Within HSE06, LiGaF4 [Cmmm] is found to have a calculated band gap of 8.05 eV.
Pd9InSn2 [P-3m1] was studied in rev-vdW-DF2, where its density of states within about 0.4 eV of the Fermi level equals 0.635 states/eV per atom.
Within HSE06, Zr2As [P-62m] is found to have a lowest optical phonon at the zone centre (negative if imaginary) of 85.60 cm⁻¹.
YSc2Rh3 [P4/mmm] was studied in HISS+SOC, where its calculated band gap equals 0.00 eV.
Within HSE12, K4Be4AsP3 [Imm2] is found to have a calculated smallest direct gap of 1.910 eV, a hole mass (harmonic mean over directions) of 0.398 m_e, a shear modulus (Hill average) of 36.64 GPa, a Young's modulus (Hill average) of 87.48 GPa, a Poisson's ratio (Hill average) of 0.194 and a longitudinal speed of sound in a polycrystal of 6.403 km/s.
Within rVV10, GeVTe3 [R-3] is found to have a lowest optical phonon at the zone centre (negative if imaginary) of -119.7 cm⁻¹.
Within HSE06, Au2HgSiS3Te [Cm] ((001) plane strained biaxially by +0.75%) is found to have a calculated smallest direct gap of 1.137 eV, an energy relative to the unstrained cell of 0.319 meV/atom and a mean in-plane stress, positive in tension of 0.290 GPa.
Ba2PdO4 [Cmmm] was studied in r2SCAN+D3(BJ)-ATM, where its volume equals 19.3 Å³/atom.